Computed values

r2SCAN meta-GGA gives Ta$_{4}$NaK$_{3}$O$_{12}$ (Im$\bar{3}$m, no. 229) a shear modulus μ of 131 GPa and a Young's modulus of 324 GPa.
r²SCAN+rVV10 gives MgGe$_{2}$Sb$_{2}$Se$_{2}$ (R$\bar{3}$m, no. 166) a shear modulus μ of 21 GPa and a Young's modulus of 52 GPa.
r2SCAN meta-GGA predicts that TlBi (P21/m) has a shear modulus μ of 10 GPa and a Young's modulus of 26 GPa.
r2SCAN meta-GGA gives Rh$_{3}$SmO$_{6}$ (C2/m, no. 12) a shear modulus μ of 69 GPa and a Young's modulus of 180 GPa.
r2SCAN meta-GGA predicts that FeVSi$_{4}$ (P6$_{2}$22, no. 180) has a shear modulus μ of 111 GPa and a Young's modulus of 275 GPa.
r2SCAN meta-GGA gives AgLiF$_{4}$ (C2/c, no. 15) a shear modulus μ of 22 GPa and a Young's modulus of 56 GPa.
r²SCAN+rVV10 predicts that SnNaN (P6$_{3}$mc, no. 186) has a shear modulus μ of 26 GPa and a Young's modulus of 69 GPa.
r²SCAN+rVV10 predicts that Cu$_{2}$K$_{2}$SeS (P$\bar{6}$m2, no. 187) has a shear modulus μ of 29 GPa and a Young's modulus of 71 GPa.
r²SCAN+rVV10 predicts that Sn$_{4}$GaInNa$_{2}$ (P2$_{1}$, no. 4) has a shear modulus μ of 23 GPa and a Young's modulus of 59 GPa.
r²SCAN+U predicts that MoPdO$_{4}$ (Cmmm, no. 65) has a shear modulus μ of 84 GPa and a Young's modulus of 223 GPa.
r2SCAN meta-GGA predicts that ZrMg$_{4}$N$_{4}$ (P$\bar{1}$, no. 2) has a shear modulus μ of 57 GPa and a Young's modulus of 146 GPa.
r2SCAN meta-GGA predicts that Be$_{3}$Na$_{3}$GeAs$_{2}$ (P$\bar{6}$2m, no. 189) has a shear modulus μ of 27 GPa and a Young's modulus of 68 GPa.
r2SCAN meta-GGA gives W$_{3}$Nb (R$\bar{3}$m, no. 166) a shear modulus μ of 123 GPa and a Young's modulus of 321 GPa.
r2SCAN meta-GGA gives SrC$_{3}$Br (P$\bar{3}$m1, no. 164) a shear modulus μ of 39 GPa and a Young's modulus of 93 GPa.
r2SCAN meta-GGA gives AlGe$_{2}$Si$_{2}$As (P3m1, no. 156) a shear modulus μ of 56 GPa and a Young's modulus of 136 GPa.
r²SCAN+D4 gives HfO$_{4}$Se (C2/c, no. 15) a shear modulus μ of 28 GPa and a Young's modulus of 65 GPa.
r²SCAN+rVV10 gives TaInTl$_{2}$S$_{2}$ (R3m, no. 160) a shear modulus μ of 13 GPa and a Young's modulus of 37 GPa.
r²SCAN+U predicts that Ti$_{2}$Zr$_{7}$O$_{9}$ (P$\bar{6}$2m, no. 189) has a shear modulus μ of 124 GPa and a Young's modulus of 306 GPa.
r²SCAN+rVV10 predicts that HgZn3Te4 (I-42m) has a shear modulus μ of 22 GPa and a Young's modulus of 57 GPa.
r²SCAN+D4 gives Hf$_{2}$Mg$_{2}$Te$_{4}$IBr$_{3}$ (P3m1, no. 156) a shear modulus μ of 13 GPa and a Young's modulus of 32 GPa.
r2SCAN meta-GGA predicts that Ti$_{4}$N$_{4}$IBr$_{3}$ (P4mm, no. 99) has a shear modulus μ of 19 GPa and a Young's modulus of 46 GPa.
r²SCAN+rVV10 predicts that NaPS$_{2}$ (Cc, no. 9) has a shear modulus μ of 10 GPa and a Young's modulus of 25 GPa.
r²SCAN+U gives MoTl$_{3}$F$_{6}$ (P2$_{1}$/c, no. 14) a shear modulus μ of 7 GPa and a Young's modulus of 20 GPa.
r²SCAN+U predicts that Ta$_{2}$TiCoO$_{8}$ (Immm, no. 71) has a shear modulus μ of 97 GPa and a Young's modulus of 254 GPa.